Simulation summary

formula & system & functional & remark & result \\
\hline
outward diffusion of O at the Rh(111) surface & the most weakly bound atom of an adsorbed layer of 10.6 O atoms/nm² (6 per cell), with the others left on the surface, from its most stable site up to 2.15 Å deep to that on the surface & RPBE + harmonic transition-state theory on rescaled rev-vdW-DF2 geometries and vibrations & not checked against measurements; the saddle leads to a state with a displaced host atom & lg(k/s⁻¹) at 200 °C 9.5; lg(k/s⁻¹) at 300 °C 10.1; lg(k/s⁻¹) at 400 °C 10.6 \\
gas-phase reaction Al(acac)(CH3)2 → Al(CH3C(O)CHC(CH2)O)(CH3) + CH4 & acac: acetylacetonate & transition-state theory on ωB97M(2)//PBE0-D3(BJ) with Lindemann falloff & the same calculation in ωB97M-V missed its lab check on main-group rates & log10 k(T, p) in s⁻¹ for T = 300 °C, p = 100 Pa, bath gas N2 -8.6 \\
gas-phase reaction RhO2 → Rh + O2 & - & transition-state theory on PBE0-D3(BJ) with Lindemann falloff & the same calculation in ωB97M-V missed its lab check on main-group rates & log10 k(T, p) in s⁻¹ for T = 300 °C, p = 100 Pa, bath gas N2 -17.1 \\
penetration of atomic nitrogen into the silicon-terminated (111) surface of NiSi2 & 2.0 N atoms/nm², from its most stable site on the surface to that up to 2.58 Å deep & r2SCAN+rVV10 + harmonic transition-state theory on rescaled rev-vdW-DF2 geometries and vibrations & not checked against measurements & lg(k/s⁻¹) at 200 °C -3.2; lg(k/s⁻¹) at 300 °C -0.4; lg(k/s⁻¹) at 400 °C 1.6 \\
hydrogenated amorphous silicon carbonitride (SiCN:H) with 39% H (modelled as Si36N22C28H54) & reaction Si-H + HBr → Si-Br + H2 of one molecule with one Si-H bond, at one 1.49 Å bond picked as typical, with the attacked Si bonded to 2 H and 2 C, and the leaving H to 1 Si & transition-state theory on r2SCAN+rVV10 & not checked against measurements; the glass is a bond-switching model; may be several orders of magnitude too high; no tunnelling or back reaction & intrinsic rate constant at 25 °C with the molecule in place at the bond (log10 of the value in s⁻¹) -10.4; reaction rate per bond at 25 °C in equilibrium with a gas reservoir at 1 bar (log10 of the value in s⁻¹) -11.5 \\
penetration of atomic oxygen into the silicon-terminated (110) surface of Mo3Si & 1.5 O atoms/nm², from its most stable site on the surface to that up to 2.15 Å deep & BEEF-vdW + harmonic transition-state theory on rescaled rev-vdW-DF2 geometries and vibrations & not checked against measurements & lg(k/s⁻¹) at 200 °C -19.5; lg(k/s⁻¹) at 300 °C -13.9; lg(k/s⁻¹) at 400 °C -9.9 \\
outward diffusion of H at the Co/Si-terminated CoSi(100) surface & the most weakly bound atom of an adsorbed layer of 10.3 H atoms/nm² (8 per cell), with the others left on the surface, from its most stable site up to 2.15 Å deep to that on the surface, no tunneling & rev-vdW-DF2 + harmonic transition-state theory & not checked against measurements; metastable, as a structure with two adatoms bonded lies lower; rough, as the saddle is mainly a motion of other atoms; almost no barrier, so only a formal rate & lg(k/s⁻¹) at 200 °C 13.0; lg(k/s⁻¹) at 300 °C 13.1; lg(k/s⁻¹) at 400 °C 13.1 \\
gas-phase reaction Rh(CH2CHCH2)3 → Rh(CH2CHCH2) + CH2CHCH2CH2CHCH2 & - & transition-state theory on r2SCAN-D4//PBE0-D3(BJ) with Lindemann falloff & the same calculation in ωB97M-V missed its lab check on main-group rates; the saddle lies below the separated products & log10 k(T, p) in s⁻¹ for T = 300 °C, p = 100 Pa, bath gas N2 -2.6 \\
N penetration into Ru(0001) & the most weakly bound atom of an adsorbed layer of 10.5 N atoms/nm² (6 per cell), with the others left on the surface, from its most stable site on the surface to that up to 2.15 Å deep & r2SCAN+rVV10 + harmonic transition-state theory on rescaled rev-vdW-DF2 geometries and vibrations & not checked against measurements; metastable, as a structure with two adatoms bonded lies lower & lg(k/s⁻¹) at 200 °C -6.9; lg(k/s⁻¹) at 300 °C -3.5; lg(k/s⁻¹) at 400 °C -1.0 \\
outward diffusive transport of N at the mixed Al–Sc termination of Al3Sc(111) & 1.1 N atoms/nm², from its most stable site 2.15 to 4.3 Å deep to that up to 2.15 Å deep & rev-vdW-DF2 + harmonic transition-state theory & not checked against measurements & lg(k/s⁻¹) at 200 °C 1.5; lg(k/s⁻¹) at 300 °C 3.5; lg(k/s⁻¹) at 400 °C 4.9 \\
gas-phase reaction SiH3F → SiHF + H2 & - & transition-state theory on r2SCAN-D4//PBE0-D3(BJ) with Lindemann falloff & the same calculation in ωB97M-V missed its lab check on main-group rates & log10 k(T, p) in s⁻¹ for T = 300 °C, p = 100 Pa, bath gas N2 -10.9 \\
organosilicate glass (SiCOH) with one methyl group to each Si (modelled as Si22C22O33H66) & reaction Si-CH3 + HF → Si-F + CH4 of one molecule with one Si-CH3 bond, at one 1.84 Å bond picked as typical, with the attacked Si bonded to 3 O and 1 C, and the leaving C to 3 H and 1 Si at angles of 109°, 111° and 113° to the bond & transition-state theory on r2SCAN+rVV10 & not checked against measurements; the glass is a bond-switching model; may be several orders of magnitude too high; no tunnelling or back reaction & intrinsic rate constant at 25 °C with the molecule in place at the bond (log10 of the value in s⁻¹) -17.7; reaction rate per bond at 25 °C in equilibrium with a gas reservoir at 1 bar (log10 of the value in s⁻¹) -17.9 \\
outward diffusion of H at the Ru/Si-terminated CsCl-type RuSi(110) surface & the most weakly bound atom of an adsorbed layer of 9.6 H atoms/nm² (7 per cell), with the others left on the surface, from its most stable site up to 2.15 Å deep to that on the surface, no tunneling & BEEF-vdW + harmonic transition-state theory on rescaled rev-vdW-DF2 geometries and vibrations & not checked against measurements & lg(k/s⁻¹) at 200 °C 13.0; lg(k/s⁻¹) at 300 °C 13.1; lg(k/s⁻¹) at 400 °C 13.1 \\
gas-phase reaction CH2CHI → C2H2 + HI & - & transition-state theory on r2SCAN-D4//PBE0-D3(BJ) with Lindemann falloff & the same calculation in ωB97M-V missed its lab check on main-group rates & log10 k(T, p) in s⁻¹ for T = 300 °C, p = 100 Pa, bath gas N2 -8.0 \\
outward diffusion of O at the Ni-terminated δ-Ni2Si(100) surface & axes b < a < c, the most weakly bound atom of an adsorbed layer of 5.7 O atoms/nm² (3 per cell), with the others left on the surface, from its most stable site 2.15 to 4.3 Å deep to that up to 2.15 Å deep & BEEF-vdW + harmonic transition-state theory on rescaled rev-vdW-DF2 geometries and vibrations & not checked against measurements; a whole plane shifted sideways, so it may depend on the slab's size & lg(k/s⁻¹) at 200 °C 0.7; lg(k/s⁻¹) at 300 °C 2.8; lg(k/s⁻¹) at 400 °C 4.2 \\
the gas-phase reaction cyclo[CH2CH2CH2CH2CH2] → cyclo[CH2CH2CH2CHCH] + H2 & - & transition-state theory on PBE0-D3(BJ) with Lindemann falloff & the same calculation in ωB97M-V missed its lab check on main-group rates & log10 k(T, p) in s⁻¹ for T = 300 °C, p = 100 Pa, bath gas N2 -28.9 \\
non-crystalline Si2N2O & reaction Si-N + HBr → Si-Br + H-N of one molecule with one Si-N bond, at one 1.72 Å bond picked for a low transition state, with the attacked Si bonded to 1 O and 3 N, and the leaving N to 3 Si at angles of 87° and 122° to the bond & transition-state theory on r2SCAN+rVV10 & not checked against measurements; a learned potential made the glass; may be several orders of magnitude too high; the highest of 2 saddles; the attacked bond doesn't fully break; no tunnelling or back reaction & intrinsic rate constant at 25 °C with the molecule in place at the bond (log10 of the value in s⁻¹) 10.1; reaction rate per bond at 25 °C in equilibrium with a gas reservoir at 1 bar (log10 of the value in s⁻¹) -6.1 \\
a-SiBCN (8 at.% H, Si28B24N54C8H10 supercell) & reaction B-N + H2 → B-H + H-N of one molecule with one B-N bond, at one 1.55 Å bond picked for a low transition state, with the attacked B bonded to 3 N, and the leaving N to 2 B and 1 Si at angles of 105° and 118° to the bond & transition-state theory on r2SCAN+rVV10 & not checked against measurements; the glass is a bond-switching model; this glass's gap and easiest reactions may be those of defects; no tunnelling or back reaction & intrinsic rate constant at 400 °C with the molecule in place at the bond (log10 of the value in s⁻¹) 4.1; reaction rate per bond at 400 °C in equilibrium with a gas reservoir at 1 bar (log10 of the value in s⁻¹) 1.6; intrinsic rate constant at 900 °C with the molecule in place at the bond (log10 of the value in s⁻¹) 6.6; reaction rate per bond at 900 °C in equilibrium with a gas reservoir at 1 bar (log10 of the value in s⁻¹) 4.0 \\
near-surface O diffusion into the Si-terminated (112) slab of tetragonal MoSi2 & 1.2 O atoms/nm², from its most stable site up to 2.15 Å deep to that 2.15 to 4.3 Å deep & rev-vdW-DF2 + harmonic transition-state theory & not checked against measurements & lg(k/s⁻¹) at 200 °C 0.2; lg(k/s⁻¹) at 300 °C 2.4; lg(k/s⁻¹) at 400 °C 4.0 \\
the gas-phase reaction Al(N(CH3)2)3 → AlH(N(CH3)2)2 + CH3NCH2 & - & transition-state theory on ωB97M(2)//PBE0-D3(BJ) with Lindemann falloff & the same calculation in ωB97M-V missed its lab check on main-group rates & log10 k(T, p) in s⁻¹ for T = 300 °C, p = 100 Pa, bath gas N2 -3.2 \\
inward hopping of H atoms at the CoSi2(110) surface with Co/Si termination & 1.2 H atoms/nm², from its most stable site on the surface to that up to 2.15 Å deep, no tunneling & r2SCAN+rVV10 + harmonic transition-state theory on rescaled rev-vdW-DF2 geometries and vibrations & not checked against measurements & lg(k/s⁻¹) at 200 °C 0.3; lg(k/s⁻¹) at 300 °C 2.6; lg(k/s⁻¹) at 400 °C 4.2 \\
non-crystalline Zn2SiO4 & reaction Si-O + H2O → Si-OH + H-O of one molecule with one Si-O bond, at one 1.62 Å bond picked for a low transition state, with the attacked Si bonded to 4 O, and the leaving O to 1 Si and 2 Zn at angles of 95° and 142° to the bond & transition-state theory on r2SCAN+rVV10 & not checked against measurements; a learned potential made the glass; other bonds change too; the search is unsure in glasses with a metal; includes the molecule's move from another atom, where it may react more easily; rough, as the saddle's unstable mode wasn't resolved; the attacked bond doesn't fully break; no tunnelling or back reaction & intrinsic rate constant at 400 °C with the molecule in place at the bond (log10 of the value in s⁻¹) 8.0; intrinsic rate constant at 900 °C with the molecule in place at the bond (log10 of the value in s⁻¹) 10.1 \\
inward diffusion of N at the Ta(110) surface & 1.6 N atoms/nm², from its most stable site up to 2.15 Å deep to that 2.15 to 4.3 Å deep & RPBE + harmonic transition-state theory on rescaled rev-vdW-DF2 geometries and vibrations & - & lg(k/s⁻¹) at 200 °C -3.0; lg(k/s⁻¹) at 300 °C -0.2; lg(k/s⁻¹) at 400 °C 1.8 \\
borophosphosilicate glass with three B and two P to 14 Si (modelled as Si28B6P4O75) & reaction B-O + H2 → B-H + H-O of one molecule with one B-O bond, at one 1.35 Å bond picked for a low transition state, with the attacked B bonded to 3 O, and the leaving O to 1 B and 1 Si at an angle of 134° to the bond & transition-state theory on r2SCAN+rVV10 & not checked against measurements; the glass is a bond-switching model; may be several orders of magnitude too high; the highest of 2 saddles; the attacked bond doesn't fully break; no tunnelling or back reaction & intrinsic rate constant at 25 °C with the molecule in place at the bond (log10 of the value in s⁻¹) 0.7; reaction rate per bond at 25 °C in equilibrium with a gas reservoir at 1 bar (log10 of the value in s⁻¹) -9.1 \\
outward H diffusion at RuAl(100) (Al-terminated) & 1.4 H atoms/nm², from its most stable site 2.15 to 4.3 Å deep to that up to 2.15 Å deep, no tunneling & rev-vdW-DF2 + harmonic transition-state theory & not checked against measurements & lg(k/s⁻¹) at 200 °C 11.1; lg(k/s⁻¹) at 300 °C 11.5; lg(k/s⁻¹) at 400 °C 11.8 \\
amorphous Hf2Si2O5N2 & reaction Si-O + H2O → Si-OH + H-O of one molecule with one Si-O bond, at one 1.59 Å bond picked as typical, with the attacked Si bonded to 3 O and 1 N, and the leaving O to 2 Si at an angle of 171° to the bond & transition-state theory on r2SCAN+rVV10 & not checked against measurements; a learned potential made the glass; other bonds change too; may be several orders of magnitude too high; the search is unsure in glasses with a metal; the highest of 2 saddles; includes the molecule's move from another atom, where it may react more easily; rough, as the saddle's unstable mode wasn't resolved; the attacked bond doesn't fully break; a higher saddle may lie on the way; no tunnelling or back reaction & intrinsic rate constant at 25 °C with the molecule in place at the bond (log10 of the value in s⁻¹) -34.4 \\
non-crystalline InGaZnO4 & reaction Ga-O + H2 → Ga-H + H-O of one molecule with one Ga-O bond, at one 2.11 Å bond picked as typical, with the attacked Ga bonded to 5 O, and the leaving O to 1 Zn, 2 In and 1 Ga at angles of 98°, 110° and 139° to the bond & transition-state theory on r2SCAN+rVV10 & not checked against measurements; a learned potential made the glass; other bonds change too; the search is unsure in glasses with a metal; reducing the cations instead may be far more favourable; no tunnelling or back reaction & intrinsic rate constant at 400 °C with the molecule in place at the bond (log10 of the value in s⁻¹) -2.2; reaction rate per bond at 400 °C in equilibrium with a gas reservoir at 1 bar (log10 of the value in s⁻¹) -11.0; intrinsic rate constant at 900 °C with the molecule in place at the bond (log10 of the value in s⁻¹) 3.7; reaction rate per bond at 900 °C in equilibrium with a gas reservoir at 1 bar (log10 of the value in s⁻¹) -3.6 \\
Si30C10O55H30 supercell representing OSG (SiCOH) with 1 terminal methyl per 3 Si & reaction Si-CH3 + HF → Si-F + CH4 of one molecule with one Si-CH3 bond, at one 1.83 Å bond picked for a low product, with the attacked Si bonded to 3 O and 1 C, and the leaving C to 3 H and 1 Si at angles of 110°, 111° and 112° to the bond & transition-state theory on r2SCAN+rVV10 & not checked against measurements; the glass is a bond-switching model; may be several orders of magnitude too high; no tunnelling or back reaction & intrinsic rate constant at 25 °C with the molecule in place at the bond (log10 of the value in s⁻¹) -8.9; reaction rate per bond at 25 °C in equilibrium with a gas reservoir at 1 bar (log10 of the value in s⁻¹) -14.8 \\
gas-phase reaction CH3C(CH3)C(CH3)CH3 → dmbd + H2 & dmbd: 2,3-dimethylbutadiene & transition-state theory on PBE0-D3(BJ) with Lindemann falloff & the same calculation in ωB97M-V missed its lab check on main-group rates & log10 k(T, p) in s⁻¹ for T = 300 °C, p = 100 Pa, bath gas N2 -10.2 \\
gas-phase reaction Al(CH3CH(CH2)CH3)2(Me-amd) → Al(CH3CH(CH2)CH3)(Me-amd)(CH3) + CH3CHCH2 & Me-amd: N,N'-dimethylacetamidinate & transition-state theory on PBE0-D3(BJ) with Lindemann falloff & the same calculation in ωB97M-V missed its lab check on main-group rates & log10 k(T, p) in s⁻¹ for T = 300 °C, p = 100 Pa, bath gas N2 -6.8 \\
amorphous HfSiO4 & reaction Si-O + H2O → Si-OH + H-O of one molecule with one Si-O bond, at one 1.59 Å bond picked for a low transition state, with the attacked Si bonded to 4 O, and the leaving O to 1 Si and 1 Hf at an angle of 117° to the bond & transition-state theory on r2SCAN+rVV10 & not checked against measurements; a learned potential made the glass; other bonds change too; the search is unsure in glasses with a metal; includes the molecule's move from another atom, where it may react more easily; the attacked bond doesn't fully break; no tunnelling or back reaction & intrinsic rate constant at 400 °C with the molecule in place at the bond (log10 of the value in s⁻¹) 2.7; intrinsic rate constant at 900 °C with the molecule in place at the bond (log10 of the value in s⁻¹) 7.1 \\
a-SiC:H with 42 at.% H (modeled as Si40C44H60) & reaction Si-H + NH3 → Si-NH2 + H2 of one molecule with one Si-H bond, at one 1.49 Å bond picked as typical, with the attacked Si bonded to 1 H, 2 C and 1 Si, and the leaving H to 1 Si & transition-state theory on r2SCAN+rVV10 & not checked against measurements; the glass is a bond-switching model; may be several orders of magnitude too high; no tunnelling or back reaction & intrinsic rate constant at 25 °C with the molecule in place at the bond (log10 of the value in s⁻¹) -20.0; reaction rate per bond at 25 °C in equilibrium with a gas reservoir at 1 bar (log10 of the value in s⁻¹) -25.2 \\